Simulation summary

1. ligand redistribution Si(OCH3)4(g) + AlH3(g) → SiH(OCH3)3(g) + AlH2(CH3O)(g): ωB97M-V//ωB97X-D3(BJ) (remark: not checked against measurements) reaction enthalpy at 298 K -14.4 kJ/mol, Gibbs energy of reaction at 100 °C and 1 bar -30.4 kJ/mol, Gibbs energy of reaction at 200 °C and 1 bar -35.1 kJ/mol, Gibbs energy of reaction at 300 °C and 1 bar -39.8 kJ/mol, Gibbs energy of reaction at 400 °C and 1 bar -44.6 kJ/mol
2. gaseous Al(acac)2⁻, singlet, anion of: bis(acetylacetonato)aluminium: PBE0-D3(BJ)//ωB97X-D3(BJ) (remark: a ground state's spin is unsure) electronic energy of the triplet relative to the singlet 0.02 eV